Computed values

- Li6AsO5I (space group F-43m): SevenNet-l3i5 (machine-learned potential) average volume per atom 13 Å3/atom
- Rb$_{2}$SF$_{4}$Br$_{2}$ (space group No. 139): LDA average volume per atom 23 Å3/atom
- sodium strontium aluminum hydride NaSrAlH$_{6}$ (space group No. 216), strained +4.5% in shear between [001] and [110]: PET-MAD-S 1.6 (machine-learned potential) E$_{strained}$ − E$_{unstrained}$ 1.916 meV/atom, shear stress τ 1.234 GPa
- SrInB$_{2}$O$_{6}$ (space group No. 148): LDA E$_{form}$ -2.5 eV atom⁻¹
- ordered LiSrP$_{0.5}$As$_{0.5}$ (space group No. 187): MACE-MPA-0 (machine-learned potential) compression modulus 44 GPa
- 2H-NbSe$_{2}$, strained +3% in shear between [1$\bar{1}$00] and [0001]: rVV10 electronic DOS in a window of about ±0.2 eV centered on the Fermi energy 1.010 states/eV per atom, E$_{strained}$ − E$_{unstrained}$ 0.323 meV/atom, shear stress τ 0.142 GPa
- niobium tantalum carbide NbTa$_{2}$C$_{2}$ (space group No. 166): r²SCAN+SOC E$_{form}$ -0.7 eV atom⁻¹
- Ti$_{3}$AlN$_{2}$ MAX phase: HSE06 calculated band gap E$_{g}$ 0.0 eV
- La-Ca-Ni-Cu compound LaCaNiCu (space group No. 38): PBEsol polycrystalline longitudinal sound velocity 3.713 km/s, polycrystalline shear wave velocity 1.896 km/s, θ$_{D}$^el 224.9 K
- CuSbS (space group No. 62): HSE06 E$_{form}$ -0.2 eV atom⁻¹
- GaSBr (space group C2/m): r²SCAN+D3(BJ) lowest optical phonon frequency at Γ (imaginary shown as negative) 42.97 cm^-1
- BeAg2GeSe4 (space group I-4): PET-OMat-S (machine-learned potential) lowest optical phonon frequency at Γ (imaginary shown as negative) 29.77 cm^-1